Simulation summary

crystal	space group	theory	on-site magnetic moment m_Mn [Bohr magnetons]
Al3Co4Mn	Pmmm	r2SCAN	3.23